{"compound": "K3P", "space_group": "P63/mmc", "system": "neutral K vacancy (11-fold site), 24-atom cell", "method": "SCAN", "remark": "doubtful", "total spin moment m_s of the cell [μB]": 1}